ScIrGa₂ [Cmcm] by r2SCAN -> longest Ir bond length in the first coordination shell 2.942 angstrom